Calculated properties

[PET-OMAD-S (machine-learned potential)] LT-TiPtGe: bulk modulus K = 155 GPa